DFT results

Task: estimate the ωB97X-D3(BJ) result for the gas-phase ligand exchange TiH2Cl2 + SiH4 → TiH3Cl + SiH3Cl.
Answer: r_Ti–H (new bond in product 1) 1.68 Å, Mayer bond order of the first product's new titanium–hydrogen bond 0.97, Hirshfeld partial charge on the Ti atom of the first product 0.52 e, Si-Cl distance (new bond, second product) 2.05 Å, Mayer bond order of the second product's new silicon–chlorine bond 1.13 and Hirshfeld (stockholder) charge on the second product's Si atom 0.34 e